Calculated properties

[PET-OMat-S+D3(BJ) (machine-learned potential)] Cd4HgS4Te (100) surface [Imm2], 6.4 Å film: surface energy γ = 0.48 J/m²